SnGeSi2O8 in Immm was studied in vdW-DF, where its ΔH_mix relative to GeSiO4 (Cmmm) and SnSiO4 (Cmmm) equals 21.46 meV per atom.